Calculated properties

When Cs2Al2SeS3 (Pm) is calculated with r²SCAN+D4 (remark: doubtful: it includes the strain energy of another functional's geometry), the energy of mixing from CsAlS2 and CsAlSe2 in the Ama2 structure is -4.540 meV/atom.
When CsAlSeS (Ama2) is calculated with r²SCAN+D4 (remark: doubtful: it includes the strain energy of another functional's geometry), the energy of mixing from CsAlS2 and CsAlSe2 in the Ama2 structure is -8.364 meV/atom.